Cp adsorbed on Al-terminated θ-CuAl2(001) precovered with 10.9 Al per nm² (1.46 nm² cell) was studied in optB88-vdW//rev-vdW-DF2 (remark: the same calculation in rev-vdW-DF2 missed its lab check on clean surfaces), where its reaction energy of formation from gaseous CH₄ and gaseous H₂ equals 4.92 eV and its coverage-induced change in adsorption energy from the clean surface (positive if weaker) equals -0.01 eV.